First-principles data

When substitutional cerium in diamond cubic Si (space group Fd3̄m, No. 227) is calculated with HSE06 (remark: not converged with the cell's size; a charge may not be stable; unreliable, as a larger cell changes the relaxation energy greatly; not checked against measurements), the mean phonon energy E_ph for capture of a hole by the 0 charge state is 28 meV.

When an iron substitutional on gallium in zinc-blende GaAs is calculated with r2SCAN with HSE06 band edges (remark: unreliable, as a larger cell changes the relaxation energy greatly; this method missed its lab check on levels), the average phonon energy ⟨ħω⟩ for electron trapping at a defect of charge 0 is 26 meV.

We ran r2SCAN with HSE06 band edges on Cr on Si's site in zinc-blende GeSi (space group F-43m) (remark: unreliable, as a larger cell changes the relaxation energy greatly; this method missed its lab check on levels) and found that its mean phonon energy E_ph for capture of a hole by the -1 charge state is 27 meV.

When a zirconium substitutional on boron in zinc-blende BP (space group F4̄3m, No. 216) is calculated with r2SCAN with HSE06 band edges (remark: unreliable, as a larger cell changes the relaxation energy greatly; this method missed its lab check on levels), the mean phonon energy E_ph for capture of a hole by the 0 charge state is 25 meV.